Computed values

HISS predicts that threefold-coordinated Si atom bonded to two Si and one O, close to the Al2O3/Si(001) interface (0.6 Å into the Si from interface 2, the lower (001) face of Si against Al2O3, total charge 0, reaction: Si• + H2 → Si-H + H) (remark: one path at one site in one model; the released atom ends up bonded, not free; the same calculation in HSE06 missed its lab check) has a forward barrier of 0.96 eV. HSE06 gives a Si dangling bond (backed by two Ge and one O) near the interface of HfO2/SiO2 on Si0.75Ge0.25(001) strained to Si (0.4 Å into the Si0.75Ge0.25 from interface 4, the lower (001) face of Si0.75Ge0.25 against SiO2, total charge 0, reaction: Si• + HCl → Si-Cl + H) (remark: one path at one site in one model; the released atom ends up bonded, not free; not checked against measurements) a forward barrier of 0.87 eV. HISS gives near-interface oxygen vacancy in a-ZrO2/a-Al2O3 (1.9 Å into the amorphous Al2O3 from interface 1, total charge +1, reaction: H in the O vacancy → the vacancy + H on a nearby anion) (remark: one path at one site in one model; the reactants have a lower arrangement; not checked against measurements) a forward barrier of 2.40 eV. r2SCAN gives a C dangling bond (backed by three C, a C on a Si site of the top layer) near the interface of SiO2 on the polar faces of 4H-SiC (model 4) (0.9 Å into the 4H-SiC from interface 1, the Si face, (0001), of 4H-SiC against SiO2, total charge 0, reaction: C• + HCl → C-Cl + H) (remark: one path at one site in one model; not checked against measurements) a forward barrier of 1.37 eV, a reverse barrier of 0.07 eV and a reaction energy (final less initial state) of 1.30 eV. HSE06 predicts that a regular Al-O bond near the interface of amorphous Al2O3 on amorphous In3GaZn2O8 (0.1 Å into the amorphous In3GaZn2O8 from interface 1, total charge 0, reaction: Al-O + H2 → Al-H + H-O) (remark: one path at one site in one model; not checked against measurements) has a forward barrier of 2.06 eV, a reverse barrier of 0.96 eV and a reaction energy (final less initial state) of 1.11 eV. HISS gives near-interface O vacancy in Al2O3/GaN(0001) (0.8 Å into the amorphous Al2O3 from interface 1, the Ga face, (0001), of GaN against Al2O3, total charge +1, reaction: H in the O vacancy → the vacancy + H on a nearby anion) (remark: one path at one site in one model; not checked against measurements) a forward barrier of 2.60 eV. r2SCAN predicts that a threefold-coordinated Si atom with one dangling bond and three N neighbours, near the interface between Si3N4 and the polar faces of Al0.25Ga0.75N (1.0 Å into the amorphous Si3N4 from interface 2, the N face, (000-1), of Al0.25Ga0.75N against Si3N4, total charge 0, reaction: Si• + H2O → Si-OH + H) (remark: one path at one site in one model; the released atom ends up bonded, not free; not checked against measurements) has a forward barrier of 1.10 eV, a reverse barrier of 0.79 eV and a reaction energy (final less initial state) of 0.31 eV. RPBE gives a Si dangling bond (backed by three Si, a centre of the Pb family) near the interface of SiO2 on (001)-oriented Si (structure model 3) (0.9 Å into the Si from interface 1, total charge 0, reaction: Si• + H2 → Si-H + H) (remark: one path at one site in one model; the released atom ends up bonded, not free; the same calculation in HSE06 missed its lab check) a forward barrier of 1.28 eV, a reverse barrier of 0.78 eV and a reaction energy (final less initial state) of 0.50 eV. HISS predicts that a regular Hf-O bond near the interface of HfO2 on Si(001) (1.7 Å into the amorphous HfO2 from interface 1, the upper (001) face of Si against HfO2, total charge 0, reaction: among the atoms of Hf-O + H2, a step that breaks Si-O and H-H and forms Si-H, O-Hf and O-H) (remark: one path at one site in one model; a more direct path may be much lower; an end point may not be fully relaxed; more than one step, with one saddle converged; the path dips below its start; not checked against measurements) has a forward barrier of 2.42 eV. HISS gives an O vacancy near the amorphous Al2O3/β-Ga2O3(-201) interface (6.0 Å into the β-Ga2O3 from interface 1, total charge 0, reaction: the O vacancy + H2 → 2 H on its cations) (remark: one path at one site in one model; the H2 is bound to the site; the start is hardly a minimum; not checked against measurements) a forward barrier of 0.02 eV and a reaction energy (final less initial state) of -2.11 eV. HISS gives a Ge dangling bond with mixed back-bonding (two Si, one Ge) near SiO2-covered relaxed Si0.25Ge0.75(001) (1.4 Å into the Si0.25Ge0.75 from interface 1, total charge 0, reaction: Ge• + H2 → Ge-H + H) (remark: one path at one site in one model; the released atom ends up bonded, not free; the same calculation in HSE06 missed its lab check) a forward barrier of 1.38 eV, a reverse barrier of 1.16 eV and a reaction energy (final less initial state) of 0.22 eV. r2SCAN predicts that near-interface regular oxygen atom, a-HfO2 on a-In3GaZn2O8 (1.7 Å into the amorphous In3GaZn2O8 from interface 1, total charge +1, reaction: O-H → H on another O, sought towards the channel's middle) (remark: one path at one site in one model; not checked against measurements) has a forward barrier of 0.79 eV. HSE06 gives an O vacancy near the interface of amorphous Al2O3 on amorphous InGa3Zn2O8 (1.2 Å into the amorphous Al2O3 from interface 1, total charge +1, reaction: H in the O vacancy → the vacancy + H on a nearby anion) (remark: one path at one site in one model; not checked against measurements) a forward barrier of 1.36 eV, a reverse barrier of 1.16 eV and a reaction energy (final less initial state) of 0.21 eV. r2SCAN gives near-interface oxygen vacancy in a-ZrO2/a-SiO2 (0.3 Å into the amorphous ZrO2 from interface 1, total charge +1, reaction: H in the O vacancy → the vacancy + H on a nearby anion) (remark: one path at one site in one model; may include a change elsewhere in the stack; not checked against measurements) a forward barrier of 2.09 eV, a reverse barrier of 0.12 eV and a reaction energy (final less initial state) of 1.98 eV. HISS gives a near-interface Ge dangling bond with three Ge back-bonds at GeO2/Ge(001) (1.5 Å into the Ge from interface 2, total charge +1, reaction: Ge-H + H in a bond of the channel → bare Ge + H2) (remark: one path at one site in one model; an end point may not be fully relaxed; more than one step, with one saddle converged; not checked against measurements) a forward barrier of 1.02 eV. r2SCAN gives a regular O atom near the interface of amorphous HfO2 on amorphous InGaZnO4 (5.6 Å into the amorphous HfO2 from interface 2, total charge +1, reaction: among the atoms of O-H, a step that breaks O-H and forms Zn-O, Hf-O, Hf-H and O-H) (remark: one path at one site in one model; a more direct path may be much lower; not checked against measurements) a forward barrier of 1.11 eV and a reverse barrier of 1.53 eV. HISS predicts that near-interface regular oxygen atom, a-Al2O3 on a-InGaZnO4 (1.6 Å into the amorphous InGaZnO4 from interface 2, total charge +1, reaction: O-H → H on another O, sought towards the channel's middle) (remark: one path at one site in one model; an end point may not be fully relaxed; may include a change elsewhere in the stack; the reactants have a lower arrangement; not checked against measurements) has a forward barrier of 0.12 eV. RPBE predicts that a Si dangling bond (backed by two Si and one Ge, a model of the Pb1 centre) near the interface of SiO2 on Si0.5Ge0.5(001) strained to Si (1.0 Å into the Si0.5Ge0.5 from interface 1, total charge 0, reaction: Si• + H2 → Si-H + H) (remark: one path at one site in one model; the same calculation in HSE06 missed its lab check) has a forward barrier of 1.33 eV, a reverse barrier of 0.19 eV and a reaction energy (final less initial state) of 1.14 eV. HSE06 predicts that near-interface O vacancy in Al2O3/Al0.25Ga0.75N(0001) (0.8 Å into the amorphous Al2O3 from interface 1, the Ga face, (0001), of Al0.25Ga0.75N against Al2O3, total charge +1, reaction: H in the O vacancy → the vacancy + H on a nearby anion) (remark: one path at one site in one model; not checked against measurements) has a forward barrier of 1.99 eV, a reverse barrier of 0.70 eV and a reaction energy (final less initial state) of 1.28 eV. RPBE predicts that a Si dangling bond (backed by three Si) near the interface of SiO2 on Si0.75Ge0.25(001) strained to Si (0.8 Å into the Si0.75Ge0.25 from interface 2, total charge 0, reaction: Si• + HF → Si-F + H) (remark: one path at one site in one model; the released atom ends up bonded, not free; not checked against measurements) has a forward barrier of 0.91 eV. r2SCAN predicts that a threefold-coordinated Ga atom with one dangling bond and three N neighbours, near the interface between SiO2 and the polar faces of GaN (0.7 Å into the GaN from interface 1, the Ga face, (0001), of GaN against SiO2, total charge 0, reaction: Ga• + H2 → Ga-H + H) (remark: one path at one site in one model; the released atom ends up bonded, not free; the reactants have a lower arrangement; not checked against measurements) has a forward barrier of 0.68 eV and a reaction energy (final less initial state) of 0.04 eV. HISS predicts that regular aluminum-oxygen bond near the interface of amorphous Al2O3 on amorphous SiO2 (0.6 Å into the amorphous Al2O3 from interface 1, total charge 0, reaction: Al-O + H2 → Al-H + H-O) (remark: one path at one site in one model; not checked against measurements) has a forward barrier of 1.99 eV, a reverse barrier of 0.76 eV and a reaction energy (final less initial state) of 1.23 eV. r2SCAN gives an O vacancy near the interface of monoclinic HfO2(001) on amorphous SiO2 (0.2 Å into the monoclinic HfO2 from interface 1, total charge +1, reaction: H in the O vacancy → the vacancy + H on a nearby anion) (remark: one path at one site in one model; a route with other bond changes is lower; not checked against measurements) a forward barrier of 2.20 eV and a reverse barrier of 0.58 eV. HISS gives a near-interface V_N in a pseudomorphic Al0.25Ga0.75N/GaN(0001) heterostructure (1.0 Å into the Al0.25Ga0.75N from interface 1, the Ga face, (0001), of GaN against Al0.25Ga0.75N, total charge +2, reaction: H in the N vacancy → the vacancy + H on a nearby anion) (remark: one path at one site in one model; not checked against measurements) a forward barrier of 2.64 eV.